DFT (LDA) run on TiSiO4 in Pmc2_1 (remark: doubtful) finished: hole mass (harmonic mean over directions) = 1.633 m_e
rev-vdW-DF2 run on WMo3Se3Te5 in P3m1, +3.38% shear strain between [1-100] and [0001] finished: hole mass (harmonic mean over directions) = 2.623 m_e, energy relative to the unstrained cell = 1.571 meV/atom, shear stress = 0.577 GPa